- non-crystalline RuO2 skin on Ru(0001) carrying 3.8 OH groups per nm² (native oxide of ruthenium, modelled), reaction O-H* + Ru(tmm)(CO)3 → O-Ru(CO)3(tmm·H)* (Ru(tmm)(CO)3 = tricarbonyl(trimethylenemethane)ruthenium) at a full inhibitor layer of acetylacetone (enol) (bound by Hacac + OH* → C5H7O2* + H2O; 2.5 per nm²), less one molecule per cell,, 1.57 nm² cell, gas at 10 Pa: transition-state theory on r2SCAN+rVV10 (remark: not checked against measurements; from a constrained structure, not a true saddle; one patch of a glass that a learned potential made; the product can fall back, so it assumes a further step that takes 1 s; the true top may be higher; with estimated vibrations) log10 of the net rate per site in s⁻¹, ignoring competing reactions (150 °C) -6.7, log10 of the net rate per site in s⁻¹, ignoring competing reactions (250 °C) -8.1, log10 of the net rate per site in s⁻¹, ignoring competing reactions (350 °C) -9.0
- bare W(110), reaction WF6 → WF5* + F* at a full inhibitor layer of butanethiol (bound by BuSH → C4H9S* + ½ H2; 6.1 per nm²), less one molecule per cell,, 1.48 nm² cell: optB88-vdW//r2SCAN+rVV10 (remark: not checked against measurements; a lower path may exist; the inhibitors move aside, over an unknown barrier; the reference layer relaxed to a lower form; the top may be a constrained point on the way into the layer) transition-state energy (relative to the separated reactants) -0.84 eV, shift of the transition-state energy by the inhibitor (inhibited less uninhibited surface, each at its best site) 0.81 eV